Calculated properties

When monoclinic Ca₂AlF₈(100) (C2/m) (8.8 Å film) is calculated with DFT (LDA), the surface energy is 0.75 J/m2.
When tetragonal ordered W₀.₅Mo₀.₅Si(110) (P4mm) (6.7 Å film) is calculated with HSEsol (remark: doubtful: it includes the strain energy of another functional's geometry), the surface energy is 2.62 J/m2.
When orthorhombic VNbO₄(100) (Cmm2) (6.6 Å film) is calculated with GAM (remark: doubtful: it includes the strain energy of another functional's geometry), the surface energy is 0.27 J/m2.
When the (100) surface plane of tetragonal UOSe (uranium oxide selenide) (P4/nmm) (5.7 Å film) is calculated with MS0 (remark: doubtful: it includes the strain energy of another functional's geometry), the surface energy is 0.72 J/m2.
When the (11-20) surface of FrYO2 (P63/mmc) (7.1 Å film) is calculated with DFT-r2SCAN, the surface energy is 0.58 J/m2.
When tetragonal IrCo₂Al(110) (P4/mmm) (7.4 Å film) is calculated with DFT-HSE06 (remark: doubtful: it includes the strain energy of another functional's geometry), the surface energy is -0.19 J/m2.
We ran vdW-DF2 on the (100) surface of LaRuPdSi2 (I-4m2) (6.2 Å film) (remark: doubtful: it includes the strain energy of another functional's geometry) and found that its surface energy is 1.27 J/m2.
We ran DFT-HSE06 on the (110) surface plane of monoclinic La₂Ti₂O₇ (lanthanum dititanate) (C2/m) (17.3 Å film) and found that its surface energy is 0.77 J/m2.
When tetragonal Nb₃W₄Mo(110) (P4mm) (4.5 Å film) is calculated with MACE-MPA-0 (machine-learned potential), the surface energy is 2.62 J/m2.
We ran SevenNet-l3i5 (machine-learned potential) on hexagonal Y₆RuGa₂(101̄0) (P6̄2m) (6.7 Å film) and found that its surface energy is 0.77 J/m2.
When the (100) surface of ZrCoSi (P4/nmm) (9.3 Å film) is calculated with DFT-r2SCAN, the surface energy is 2.44 J/m2.
When orthorhombic ordered Cd₀.₈Zn₀.₂S(100) (Imm2) (6.1 Å film) is calculated with SG4 (remark: doubtful: it includes the strain energy of another functional's geometry), the surface energy is 0.41 J/m2.